With B3LYP-D4/C-PCM, we obtain for the third transition state in the aqueous cleavage of the Sn-O bond of Sn(OH)3-OGa(OH)2(H2O) (a cluster model of an oxide of In, Ga, Zn or Sn, such as IGZO or ITO) by HF with H3O⁺ (3 further explicit waters, etchant at 1 mol/L, its parts already together, a path on which the metal first binds the new group; at this point: Sn-O breaks) a distance between the central Sn and the leaving O of 3.301 Å and a magnitude of the imaginary wavenumber of 94 cm-1.

Calculations on the reaction intermediate for Sn–O bond cleavage by F⁻ in Sn(OH)$_3$-OSn(OH)$_3$ (SnO$_2$ cluster model) in aqueous solution (3 further explicit waters, etchant at 1 mol/L, a path on which the metal first binds the new group; at this point: with the bond whole and a new group other than water on the metal) with B3LYP-D4/C-PCM yield a distance between the central Sn and the leaving O of 2.431 Å, a Sn-F bond length (entering group) of 2.020 Å and an angle between the newly formed bond and the leaving-group bond of 179 deg.

With B3LYP-D4/C-PCM, we obtain for the first transition state in the aqueous cleavage of the Sn-O bond of Sn(CH3)(OH)2-OSn(OH)2CH3 (a cluster model of a tin-oxo resist) by HF with H3O⁺ (3 further explicit waters, etchant at 1 mol/L, its parts already together, a path on which the metal first binds the new group; at this point: Sn-F forms) a distance between the central Sn and the leaving O of 2.084 Å, a magnitude of the imaginary wavenumber of 75 cm-1, a d(Sn–F) of the forming bond of 2.883 Å and an angle between the incoming and leaving groups at the reaction center of 57 deg.